rev-vdW-DF2 run on RuO4 adsorbed on Ru(10-15) precovered with 8.9 CO per nm², 1.35 nm² cell (remark: this method missed its lab check on clean surfaces; the layer rearranges into a higher form than its reference, and a lower one may exist; it may split as it lands; the search may have missed a lower arrangement of the layer) finished: ΔΔE_ads vs. clean surface (positive = weaker binding) = 2.48 eV
rev-vdW-DF2 run on MoO2(acac)2 adsorbed on Mo(110) precovered with 5.7 CH3 per nm², 1.75 nm² cell, acac: acetylacetonate (remark: this method missed its lab check on clean surfaces; an adsorbed state may be short-lived) finished: ΔΔE_ads vs. clean surface (positive = weaker binding) = 2.13 eV